Simulation summary

| crystal | system | functional | remark | result |
|---|---|---|---|---|
| aqueous HF2⁻ etch step that cleaves the Si-H bond of SiH(NH2)2-H (a cluster representing H-rich nitride or polysilazane) | 3 extra explicit H2O, [etchant] = 1 M, associative pathway | ωB97M-V/SMD//B3LYP-D4 | this method missed its lab check | relative Gibbs energy of IM3 at 25 °C (bond broken, new group bound to the center, separated reactants = 0) 13.9 kJ mol⁻¹; ΔG(TS4) vs. separated reactants (H transfer, 25 °C) 19.2 kJ mol⁻¹; Gibbs free energy of the product complex relative to the separated reactants at 25 °C -107.5 kJ mol⁻¹ |
| H3PO4-facilitated splitting of the Si–N linkage of SiF3-NHSi(NH2)3 (a molecular model of silicon nitride) by water in aqueous media | 3 extra explicit H2O, [etchant] = 1 M, associative pathway | ωB97M-V/C-PCM//B3LYP-D4 | this method missed its lab check | ΔG(INT3, adduct) vs. separated reactants at 25 °C -7.4 kJ mol⁻¹; relative Gibbs energy of TS4 (Si-N bond breaking, 25 °C, separated reactants set to zero) -15.2 kJ mol⁻¹; Gibbs free energy of the product complex relative to the separated reactants at 25 °C -43.8 kJ mol⁻¹ |
| the aqueous cleavage of the Si-O bond of Si(OSiH3)F2-OSiH3 (a cluster model of SiO2) by water | 4 further explicit waters, in pure water, associative path | ωB97M-V/SMD//B3LYP-D4 | this method missed its lab check | ΔG(INT3, adduct) vs. separated reactants at 25 °C 44.5 kJ mol⁻¹; relative Gibbs energy of TS4 (Si-O bond breaking, 25 °C, separated reactants set to zero) 45.3 kJ mol⁻¹; Gibbs free energy of the product complex relative to the separated reactants at 25 °C 33.8 kJ mol⁻¹ |
| the aqueous cleavage of the Si-N bond of Si(NH2)2(OH)-NHSiH3 (a cluster model of silicon nitride) by HF2⁻ | 1 further explicit water, etchant at 1 mol/L, associative path | ωB97M-V/SMD//B3LYP-D4 | this method missed its lab check; with so few waters the separated reactants lie too high, so the etchant seems too reactive | ΔG(INT3, adduct) vs. separated reactants at 25 °C 42.7 kJ mol⁻¹; relative Gibbs energy of TS4 (Si-N bond breaking, 25 °C, separated reactants set to zero) 45.6 kJ mol⁻¹; Gibbs free energy of the product complex relative to the separated reactants at 25 °C -30.5 kJ mol⁻¹ |